DFT results

Formula & Case & Theory & Remark & Binding energy (positive if bound) relative to a free H atom (charge +3 before and after) [eV] \\
\hline
N on O's site with added H near the interface of amorphous SiO2 on amorphous InGaZnO4 (model 2) & 1.5 Å into the amorphous InGaZnO4 from interface 1 & HISS & one site in one model; an unsure charge correction; the passivant doesn't stay bonded at the defect; includes a wider rearrangement of the stack; its depth differs with its charge; not checked against measurements & 5.16 \\